With LDA, we obtain for VZn$_{3}$ (Fm$\bar{3}$m) a density of states N(E) averaged over approximately E$_{F}$ ± 0.2 eV of 0.915 states/eV per atom, an average band velocity magnitude at E$_{F}$ of 2.626 10⁵ m/s and a spin polarization near E$_{F}$ of 58.21 %.

Calculations on TiTaNbIr (F$\bar{4}$3m) (-1.5% equibiaxial strain in (001), other strain components zero) with LDA yield a density of states N(E) averaged over approximately E$_{F}$ ± 0.2 eV of 0.714 states/eV per atom and an average band velocity magnitude at E$_{F}$ of 3.809 10⁵ m/s.

Calculations on Ir$_{3}$Ru (P4/mmm) with HISS yield a density of states N(E) averaged over approximately E$_{F}$ ± 0.2 eV of 0.643 states/eV per atom and an average band velocity magnitude at E$_{F}$ of 8.432 10⁵ m/s.

Calculations on Hf$_{3}$TaN (Pm$\bar{3}$m) with MS0 yield a density of states N(E) averaged over approximately E$_{F}$ ± 0.2 eV of 0.539 states/eV per atom.

With TPSS, we obtain for hcp Ni (P63/mmc) a density of states N(E) averaged over approximately E$_{F}$ ± 0.2 eV of 1.958 states/eV per atom, a spin polarization near E$_{F}$ of -83.52 % and a largest on-site spin moment of 0.646 μB. Measurements on Ni (fcc, Fm-3m) find an ordered moment of 0.6 μB (for Ni, 0 K, neutron diffraction).

Calculations on CaLi$_{2}$Zn$_{2}$ (I4/mmm) (at the lattice parameters of CaCu$_{2}$Zn$_{2}$) with AM05 yield a density of states N(E) averaged over approximately E$_{F}$ ± 0.2 eV of 0.555 states/eV per atom.

With HISS, we obtain for RuGe (P6/mmm) (at the lattice parameters of FeGe) a density of states N(E) averaged over approximately E$_{F}$ ± 0.2 eV of 0.279 states/eV per atom, a spin polarization near E$_{F}$ of -31.80 % and a largest on-site spin moment of 1.153 μB.

Calculations on YHfIr2 (P4/mmm) with LDA yield a density of states N(E) averaged over approximately E$_{F}$ ± 0.2 eV of 0.618 states/eV per atom and an average band velocity magnitude at E$_{F}$ of 3.873 10⁵ m/s.